DFT results

TmRh2Si in Cmcm, (010) surface, slab: large by r2SCAN => adsorption energy of H2O by r2SCAN -0.71 eV, adsorption energy of NH3 by r2SCAN -0.87 eV, adsorption energy of H2O less that of NH3 by r2SCAN 0.16 eV
cobalt platinum phosphide (CoPt5P) in P4/mmm, (0 0 1) surface plane, slab: large by r2SCAN => adsorption energy of H2O by r2SCAN -0.19 eV, adsorption energy of NH3 by r2SCAN -0.53 eV, adsorption energy of H2O less that of NH3 by r2SCAN 0.34 eV
intermetallic IrPt in P4/nmm, (0 0 1) surface plane by r2SCAN => adsorption energy of H2O by r2SCAN -0.43 eV
titanium copper phosphide (Ti2Cu2P3) in R-3m, (01-15) surface plane, slab: large by r2SCAN => adsorption energy of H2O by r2SCAN -0.68 eV, adsorption energy of NH3 by r2SCAN -0.98 eV, adsorption energy of H2O less that of NH3 by r2SCAN 0.30 eV
Ni2Pt in Cmcm, (131) surface by r2SCAN => adsorption energy of H2O by r2SCAN -0.58 eV, adsorption energy of NH3 by r2SCAN -0.97 eV, adsorption energy of H2O less that of NH3 by r2SCAN 0.39 eV
intermetallic NiPt3 in P63/mmc, (0001) surface plane, slab: large by r2SCAN => adsorption energy of H2O by r2SCAN -0.28 eV
NaSc2Ti6Mo2N11 in R-3m, (0001) surface plane, slab: large by r2SCAN => adsorption energy of H2O by r2SCAN -1.26 eV
intermetallic Co3Ni in P4/nmm, (1 0 4) surface plane, slab: large by r2SCAN => adsorption energy of H2O by r2SCAN -0.40 eV, adsorption energy of NH3 by r2SCAN -0.86 eV, adsorption energy of H2O less that of NH3 by r2SCAN 0.47 eV
CuSiP2 in I-42d, (112) surface, slab: large by r2SCAN => adsorption energy of H2O by r2SCAN -0.33 eV
Ni16Pt16Ge6Si24BAs in P1, (0 0 1) surface plane, slab: large by r2SCAN => adsorption energy of H2O by r2SCAN -0.66 eV, adsorption energy of NH3 by r2SCAN -1.46 eV, adsorption energy of H2O less that of NH3 by r2SCAN 0.80 eV
intermetallic Ag14AlSn in Amm2, (1 0 0) surface plane, slab: large by r2SCAN => adsorption energy of H2O by r2SCAN -0.36 eV, adsorption energy of NH3 by r2SCAN -0.69 eV, adsorption energy of H2O less that of NH3 by r2SCAN 0.32 eV
molybdenum hemicarbide in Pbcn, (1 1 1) surface plane, slab: large by r2SCAN => adsorption energy of H2O by r2SCAN -1.14 eV, adsorption energy of NH3 by r2SCAN -1.42 eV, adsorption energy of H2O less that of NH3 by r2SCAN 0.28 eV
intermetallic Rh5AgSn2 in Pbam by r2SCAN => adsorption energy of H2O by r2SCAN -0.41 eV, adsorption energy of NH3 by r2SCAN -0.87 eV, adsorption energy of H2O less that of NH3 by r2SCAN 0.45 eV
intermetallic IrPd12Pt12Cu7 in P4/mmm, (1 1 1) surface plane by r2SCAN => adsorption energy of H2O by r2SCAN -0.76 eV, adsorption energy of NH3 by r2SCAN -1.57 eV, adsorption energy of H2O less that of NH3 by r2SCAN 0.81 eV